Calculated properties

At the r2SCAN+rVV10 level, tetragonal (P42/nmc) ZrO₂ co-doped with 6.25 at.% Y and 6.25 at.% V (cation basis) (0 GPa, Zr₂₈Y₂V₂O₆₄ quasirandom supercell, single configuration) shows a ⟨Z*⟩ of Y of 4.06 e, a ⟨Z*⟩ of Zr of 5.46 e, a ⟨Z*⟩ of V of 4.84 e and a ⟨Z*⟩ of O of -2.67 e.